DFT results

We ran rev-vdW-DF2 on the PH adsorbate on Ir(111) and found that its net Bader charge on the adsorbate is 0.25 e, its work function change on adsorption (one adsorbate per 1.03 nm²) is -0.46 eV and its highest harmonic wavenumber of the adsorbate is 2263 cm-1.
When the CCHCCH2O adsorbate on Ru(10-11) is calculated with rev-vdW-DF2, the net Bader charge on the adsorbate is -1.23 e, the work function change on adsorption (one adsorbate per 0.93 nm²) is -0.58 eV and the highest harmonic wavenumber of the adsorbate is 3008 cm-1.
We ran rev-vdW-DF2 on the CH3C(CH2)NC(CH3)NC(CH2)CH2 adsorbate on Cu(111) and found that its net Bader charge on the adsorbate is -0.68 e, its work function change on adsorption (one adsorbate per 1.41 nm²) is -1.08 eV and its highest harmonic wavenumber of the adsorbate is 3121 cm-1.
When the CH3CHC(O)CHCHCHCH adsorbate on Rh(111) is calculated with rev-vdW-DF2, the net Bader charge on the adsorbate is -0.66 e, the work function change on adsorption (one adsorbate per 1.01 nm²) is -0.88 eV and the highest harmonic wavenumber of the adsorbate is 3036 cm-1.
We ran rev-vdW-DF2 on SiHCl2 coadsorbed with a pre-existing N(CH3)2 adlayer (3.7 per nm²) on Si-terminated C54-TiSi2(111) (in-plane cell area 1.36 nm²) (remark: the layer rearranges into a higher form than its reference, and a lower one may exist) and found that its net Bader charge on the adsorbate is -0.58 e, its work function change on adsorption is 0.70 eV and its highest harmonic wavenumber of the adsorbate is 2119 cm-1.
When MeOH adsorbed on fluorinated monoclinic HfO2(-111), with 18.3 F per nm² (0.76 intact molecules per nm²) is calculated with r²SCAN+rVV10 (remark: the surface is metastable, as it has a lower form; a bond of the surface opens), the net Bader charge on the adsorbate is 0.09 e and the vacuum level shift on adsorption is -0.48 eV.
We ran rev-vdW-DF2 on SiHCl2* on Si-terminated tetragonal MoSi2(112) with Mo* preadsorbed at 19.4 nm⁻² (in-plane cell area 1.24 nm²) (remark: a pose with a barely broken bond is lower; an adsorbed state may be short-lived) and found that its net Bader charge on the adsorbate is -0.79 e, its work function change on adsorption is 0.13 eV and its highest harmonic wavenumber of the adsorbate is 1440 cm-1.
We ran r²SCAN+rVV10 on 1,3-dimethylimidazol-2-ylidene adsorbed on bare Co(0001) (coverage 1.19 per nm², intact) and found that its net Bader charge on the adsorbate is 0.04 e, its work function change on adsorption is -2.05 eV and its magnitude of the adsorbate's Hirshfeld spin moment is 0.12 μB.
We ran r²SCAN+rVV10 on Ru(EtCp)2 adsorbed on α-cristobalite SiO2(101) with 2.4 OSiMe3 and 2.4 OH per nm² (0.61 intact molecules per nm²) (remark: one of several forms of this termination) and found that its net Bader charge on the adsorbate is 0.01 e and its vacuum level shift on adsorption is 0.02 eV.
When Mo(NH2)(PF3)5 adsorbed on Mo/N-terminated β-Mo2N(001) is calculated with rev-vdW-DF2, the net Bader charge on the adsorbate is -0.83 e, the work function change on adsorption (one adsorbate per 1.62 nm²) is 0.49 eV and the highest harmonic wavenumber of the adsorbate is 3363 cm-1.
We ran r²SCAN+rVV10 on Sn(OtBu)4 adsorbed on hydroxylated α-Al2O3(0001), with 15.3 bridging OH per nm² (0.73 intact molecules per nm²) and found that its net Bader charge on the adsorbate is 0.01 e and its vacuum level shift on adsorption is -0.01 eV.
We ran rev-vdW-DF2 on Mo(CH3C(O)CC(CH3)O)(acac) adsorbed on Mo(110) (acac: acetylacetonate) and found that its net Bader charge on the adsorbate is -2.58 e, its work function change on adsorption (one adsorbate per 1.75 nm²) is -0.94 eV and its highest harmonic wavenumber of the adsorbate is 3059 cm-1.
We ran rev-vdW-DF2 on CHCHCHCC adsorbate on Al3Ta(110), Al-terminated and found that its net Bader charge on the adsorbate is -3.01 e, its work function change on adsorption (one adsorbate per 1.4 nm²) is -0.03 eV and its highest harmonic wavenumber of the adsorbate is 3046 cm-1.
We ran r²SCAN+rVV10 on SiH4 adsorbed on a bare anatase TiO2(001) slab (0.78 intact molecules per nm²) (remark: the real surface's reconstruction is left out; at best metastable, as a reacted form is lower in r2SCAN+rVV10) and found that its net Bader charge on the adsorbate is 0.28 e and its vacuum level shift on adsorption is 0.22 eV.
We ran rev-vdW-DF2 on Ti(C2H4)Br3 adsorbed on an aluminum-terminated γ-TiAl(110) slab and found that its net Bader charge on the adsorbate is -2.24 e, its work function change on adsorption (one adsorbate per 1.37 nm²) is 0.26 eV and its highest harmonic wavenumber of the adsorbate is 2985 cm-1.
We ran rev-vdW-DF2 on the Pt(CH3) adsorbate on Pt(111) and found that its net Bader charge on the adsorbate is 0.05 e, its work function change on adsorption (one adsorbate per 1.29 nm²) is -0.47 eV and its highest harmonic wavenumber of the adsorbate is 3013 cm-1.
When Sn(NMe2)4 adsorbed on bare RuAl(110) (1.00 intact molecules per nm²) is calculated with r²SCAN+rVV10 (remark: partly dissociated, with a bond stretched by over 18%; at best metastable, as a reacted form is lower in r2SCAN+rVV10), the net Bader charge on the adsorbate is -0.63 e and the work function change on adsorption is -1.12 eV.
We ran r²SCAN+rVV10 on WF6 on Ge(100)-(2×1) with each dimer atom capped by a single Cl (0.78 intact molecules per nm²) and found that its net Bader charge on the adsorbate is -0.05 e and its vacuum level shift on adsorption is -0.04 eV.
When Ta(HBr)(NH2)Br3 adsorbed on N-terminated ε-TaN(10-11) is calculated with rev-vdW-DF2, the net Bader charge on the adsorbate is -0.74 e, the work function change on adsorption (one adsorbate per 1.12 nm²) is -0.23 eV and the highest harmonic wavenumber of the adsorbate is 3398 cm-1.
We ran r²SCAN+rVV10 on W(NtBu)2(NMe2)2 adsorbed on Si(111), with one CH3 on each top Si atom (coverage 0.65 per nm², intact) and found that its net Bader charge on the adsorbate is 0.00 e and its vacuum level shift on adsorption is -0.09 eV.
When Ti(OiPr)4 adsorbed on TiN(111), with a full layer of O in the places of the next N (coverage 0.68 per nm², intact) is calculated with r²SCAN+rVV10 (remark: an idealized termination; a bond of the surface opens), the net Bader charge on the adsorbate is 0.16 e and the work function change on adsorption is -2.43 eV.
We ran r²SCAN+rVV10 on NF3 on clean CoSi2(111) with a Si-Co-Si trilayer termination (0.91 intact molecules per nm²) (remark: at best metastable, as a reacted form is lower in r2SCAN+rVV10) and found that its net Bader charge on the adsorbate is -0.03 e and its work function change on adsorption is 0.04 eV.
When Co/Si-terminated CoSi(100) with adsorbed CH2CCHC is calculated with rev-vdW-DF2, the net Bader charge on the adsorbate is -1.81 e, the work function change on adsorption (one adsorbate per 1.17 nm²) is -0.21 eV and the highest harmonic wavenumber of the adsorbate is 3081 cm-1.
We ran r²SCAN+rVV10 on Ta(NMe2)5 adsorbed on bare amorphous InGaZnO4 (0.86 intact molecules per nm²) (remark: partly dissociated, with a bond stretched by over 18%; one small patch, and a learned potential made the glass; at best metastable, as a reacted form is lower in r2SCAN+rVV10; a bond of the surface opens) and found that its net Bader charge on the adsorbate is 0.19 e and its vacuum level shift on adsorption is -1.30 eV.